{"compound": "AgNaRbCl3", "space_group": "P21/m", "method": "HSE06", "calculated band gap [eV]": 4.0}
{"compound": "Pt2PdY3", "space_group": "Cmmm", "method": "r2SCAN", "interband ε2 (0.5 eV)": 22, "interband ε2 (0.75 eV)": 8.3, "interband ε2 (1 eV)": 5.2, "interband ε2 (1.25 eV)": 6.4, "interband ε2 (1.5 eV)": 11, "interband ε2 (2 eV)": 8.7}
{"compound": "InAg2SbS4", "space_group": "Pmn21", "method": "r2SCAN+rVV10", "bulk modulus [GPa]": 44}
{"compound": "Be2BaAsP", "space_group": "I4mm", "method": "r2SCAN", "electrons per atom (filled shells, P 3p)": 4.1, "band centre from the valence band top (filled shells, P 3p) [eV]": -2.93}
{"compound": "La4Sb2AsS", "space_group": "P2/m", "method": "r2SCAN+rVV10", "permittivity at 633 nm (ε1)": 7.9, "permittivity at 633 nm (ε2)": 7.9}
{"compound": "Hg2K2CsBr7", "space_group": "I4/mmm", "method": "r2SCAN+rVV10", "volume [Å³ per atom]": 35}
{"compound": "C10H9AgF3N3O3S", "space_group": "P-1", "method": "r2SCAN+rVV10 shifted to the HSE06 gap", "refractive index at long wavelengths": 1.66, "electronic permittivity": 2.74, "refractive index at 589 nm": 1.68, "birefringence at long wavelengths": 0.213, "birefringence at 589 nm": 0.231, "Abbe number": 39}
{"compound": "SrNiRhGe2", "space_group": "I-4m2", "method": "r2SCAN", "field gradient Vzz (Sr) [×10²¹ V/m²]": -3.08, "field gradient's asymmetry (Sr)": 0.00, "quadrupole coupling size (Sr) [MHz]": 22.7, "highest NQR line (Sr) [MHz]": 3.79, "field gradient Vzz (Ni) [×10²¹ V/m²]": -2.04, "field gradient's asymmetry (Ni)": 0.00}
{"compound": "Lu2Si2O7", "space_group": "P21/c", "method": "r2SCAN", "field gradient Vzz (Lu) [×10²¹ V/m²]": 20.0, "field gradient's asymmetry (Lu)": 0.48, "quadrupole coupling size (Lu) [MHz]": 1684, "highest NQR line (Lu) [MHz]": 352, "field gradient Vzz (Si) [×10²¹ V/m²]": 1.81, "field gradient's asymmetry (Si)": 0.65}
{"compound": "SnIr4Sr2As3", "space_group": "P-4m2", "method": "r2SCAN", "interband ε2 (0.5 eV)": 48, "interband ε2 (0.75 eV)": 42, "interband ε2 (1 eV)": 33, "interband ε2 (1.25 eV)": 27, "interband ε2 (1.5 eV)": 23, "interband ε2 (2 eV)": 12}
{"compound": "Pt5Ca2Ge3", "space_group": "Ibam", "method": "r2SCAN", "plasma frequency [eV]": 2.82, "rms Fermi velocity [×10⁵ m/s]": 3.29, "resistivity times mean free path [×10⁻¹⁶ Ω m²]": 22.5, "lowest plasma frequency [eV]": 2.62, "highest plasma frequency [eV]": 3.03, "resistivity times mean free path along best axis [×10⁻¹⁶ Ω m²]": 21.6}
{"compound": "PuMg2Ca2N4", "space_group": "C2/m", "method": "r2SCAN", "hole mass (along b) [m_e]": 0.76, "hole mass (at 19° from [101]) [m_e]": 10, "hole mass (at 3° from [10−1]) [m_e]": 16}